{"compound": "Y3GaN", "space_group": "Pm-3m", "method": "PBEsol", "crystallographic density D_x [g/cm3]": 5.63, "energy relative to competing phases [meV/atom]": -40, "N(E_F) [per eV per atom]": 0.36}
{"compound": "Tm4Co2Cd3", "space_group": "P2/m", "method": "r²SCAN", "crystallographic density D_x [g/cm3]": 9.61, "energy relative to competing phases [meV/atom]": 19, "N(E_F) [per eV per atom]": 0.55}
{"compound": "Rb3(SeH)Se", "space_group": "P2_1/c", "method": "r2SCAN+rVV10", "crystallographic density D_x [g/cm3]": 3.42, "energy relative to competing phases [meV/atom]": 40, "cohesive energy [eV atom⁻¹]": 2.72}
{"compound": "Ta5W4", "space_group": "I4/mmm", "method": "r2SCAN+rVV10", "crystallographic density D_x [g/cm3]": 17.97, "energy relative to competing phases [meV/atom]": 7, "cohesive energy [eV atom⁻¹]": 8.46, "N(E_F) [per eV per atom]": 0.77}